Within PBEsol, the (110) surface of Sc5RhAu4 in P4/mmm (7.0 Å film) is found to have a surface energy of 1.30 J/m².

SrHfIr2Al(1 0 0) in I-4m2 (8.5 Å thick film) was studied in SevenNet-0 (machine-learned potential), where its surface energy equals 1.14 J/m².

ScGeTe(1 0 0) in P4/nmm (13.4 Å thick film) was studied in PET-OMat-S (machine-learned potential), where its surface energy equals 0.85 J/m².

Within MACE-MPA-0 (machine-learned potential), TiV4Pt5(1 1 0) in P4/mmm (7.6 Å thick film) is found to have a surface energy of 2.33 J/m².

Within PET-OMat-S (machine-learned potential), Nb6C5N(10-10) in P-31m (9.2 Å thick film) is found to have a surface energy of 3.03 J/m².

The (001) surface of BaZnSn2 in Cmcm (7.1 Å film) was studied in PET-MAD-S 1.6 (machine-learned potential), where its surface energy equals 0.62 J/m².

Within BEEF-vdW, Ni5Sn(1 0 0) in Cmmm (7.3 Å thick film) (remark: doubtful: it includes the strain energy of another functional's geometry) is found to have a surface energy of 1.75 J/m².

dibarium trisilicate(0 0 1) in P2_1/c (13.9 Å thick film) was studied in vdW-DF2 (remark: doubtful: it includes the strain energy of another functional's geometry), where its surface energy equals 1.22 J/m².